{"formula": "HZO", "sg": "Pc", "case": "hafnium-site tungsten paired with a vacancy on the hafnium sublattice (W_Hf–V_Hf), polar orthorhombic phase, Hf and Zr in alternate (001) planes, charge -3, spin 1/2, about C1 symmetry, nucleus: Zr with 7 O at 2.03 to 2.26 Å, 3.42 Å from the atom with the most spin", "xc": "hybrid DFT (HSE06)", "remark": "hardly checked against measurements for such a metal; the isotropic part is numerically unsure by about 3 MHz; the isotropic part lacks core polarization", "isotropic hyperfine parameter a for zirconium-91 [MHz]": -7.17}